crystal, symmetry, case, functional, result
Ti2Nb3VN6, P3m1, -, DFT (PBEsol), atomic volume 9.8 Å3/atom
monoclinic ordered CdS0.5Se0.5, "Cm, #8", -, DFT (PBEsol), electron effective mass 0.08 m0
monoclinic ordered GeS0.25Se0.5Te0.25, "Pm, #6", -, rev-vdW-DF2, atomic volume 24.3 Å3/atom
trigonal selenium, -, (0001) plane strained biaxially by -0.8%, PBE+D3(BJ), εzz (z normal to the (0001) plane) 0.441 %